Simulation summary

stannic sulfide (SnS2), sheet, bilayer, 180° twist, S on top of S; r2SCAN+D3(BJ); binding energy of the two layers 0.162 J/m²